Computed values

| Compound | Symmetry | System | Method | Remark | Transition level above the bulk valence band (+2/0, at the core) [eV] |
|---|---|---|---|---|---|
| GaAs | F-43m | interstitial Zn at the Ga core of the 30° Shockley partial, Burgers vector 1/6⟨112⟩, line along ⟨110⟩, glide plane (111), core structure: glide set, with its core atoms paired along the line, one defect per 16.0 Å of line | r2SCAN meta-GGA | not checked against measurements; includes the potential of a charged line, which depends on the cell | 0.55 |